{"formula": "rhombohedral Mg3V2O8 (magnesium orthovanadate)", "sg": "R-3m, rhombohedral", "experiment": "Mg3V2O8 (orthorhombic, Cmce): density = 3.473 g/cm³ (calculated crystallographic density)", "xc": "hybrid DFT (HSE06)", "cell length a [Å]": 5.997, "length of lattice vector c [Å]": 13.71, "density ρ [g/cm3]": 3.534, "⟨dNN⟩ [Å]": 1.782, "Mg–neighbour distance averaged over the 6 closest atoms [Å]": 2.101}
{"formula": "Rb3TaS2Se2", "sg": "Fmm2", "case": "As substituting for S, 25% As", "xc": "DSH", "remark": "doubtful", "theoretical largest gap near EF [eV]": 2.001}